According to HSE06, the nitrogen–sulfur complex (N_C–S_C) in carbon (C) in No. 227 (charge +2, spin 1/2, about C3v symmetry, nucleus: C with 4 C at 1.52 to 1.54 Å, 5.35 Å from the atom with the most spin, mean of 3 alike) has a ¹³C hyperfine tensor eigenvalue with the smallest absolute value of 6.52 MHz, a principal ¹³C hyperfine coupling constant of intermediate magnitude of 6.65 MHz, a largest-magnitude principal value of the ¹³C hyperfine tensor of 9.53 MHz and a core-polarization contribution to the ¹³C isotropic hyperfine coupling constant of -0.72 MHz.

At the HSE06 level, the titanium–hydrogen complex (Ti_Si–H_i) in 4H-silicon carbide (4H polytype, charge 0, spin 1/2, on the quasi-cubic site of Si, about Cs symmetry, nucleus: C with 4 Si at 1.89 to 1.91 Å, 5.15 Å from the atom with the most spin) (remark: this charge is never the stable one) shows a ¹³C hyperfine tensor eigenvalue with the smallest absolute value of 7.33 MHz, a principal ¹³C hyperfine coupling constant of intermediate magnitude of 7.40 MHz, a largest-magnitude principal value of the ¹³C hyperfine tensor of 10.5 MHz and a core-polarization contribution to the ¹³C isotropic hyperfine coupling constant of -0.88 MHz.